At the r2SCAN+rVV10 level, a neutral Sb atom on N's site in clean AlN(0001)-(2×2) surface with Al adatoms (1.00 nm² supercell) shows a Hirshfeld charge of the Sb atom (in the sixth atomic layer) of -0.10 e.